Computed values

- Cu2Ga2TeSe3 (C2): the study of doping limits (r²SCAN, against HSE06's band edges) n-type doping limit below the CBM 0.45 eV, p-type pinning level E_pin − E_VBM -0.19 eV